* t-ZrO2 (110) slab in vacuum (P42/nmc, 6 cation layers), hkl relative to a 3.6 Å × 3.6 Å × 5.2 Å cell, unpassivated: r2SCAN on r2SCAN+rVV10 geometries (remark: not checked against measurements; it may have no barrier to the lower form; only metastable) surface energy (mean of both faces) 1.9 J m-2, energy above the bulk monoclinic (P21/c) polymorph 595.5 meV per cation, absolute vacuum-level difference between the two surfaces 0.01 eV
* a free-standing (100) film of 6 cation layers cut from monoclinic (P21/c) HfO2, 2×1 cell, bare: LDA on r2SCAN+rVV10 geometries (remark: not checked against measurements) surface energy (mean of both faces) 2.0 J m-2, energy above the bulk monoclinic (P21/c) polymorph 575.5 meV per cation, absolute vacuum-level difference between the two surfaces 0.00 eV
* a free-standing (-101) film of 8 cation layers cut from monoclinic (P21/c) Hf0.5Zr0.5O2, Hf and Zr in alternate planes, at -3% biaxial strain, bare: PBEsol on r2SCAN+rVV10 geometries (remark: not checked against measurements) surface energy (mean of both faces, relative to the equally strained crystal) 1.4 J m-2, energy with respect to strain-free monoclinic bulk (P21/c) 408.4 meV per cation, E_rel of the parent bulk at equal strain (ref. unstrained bulk m-phase, P21/c) 53.8 meV per cation, absolute vacuum-level difference between the two surfaces 0.00 eV